α-cristobalite SiO2(101) with 4.9 single silanols per nm², band of the Si-O stretch of OH bonded to Si (mixed with the motion of the slab's own bonds; bend of OH bonded to Si; one mode per cell) at the reacting site before the step O-Hf(C5H5)(NMe2)(OH)* + H2O → O-Hf(C5H5)(OH)2* + HNMe2 (earlier: HfCp(NMe2)3 binds at O-H and loses NMe2 as HNMe2, then H2O replaces the grafted group's NMe2 with OH, releasing HNMe2), 1.6 nm² cell by PBEsol (remark: not checked against measurements; rough, from few k-points) → infrared intensity per cell, sum of the two in-plane polarizations 54 km/mol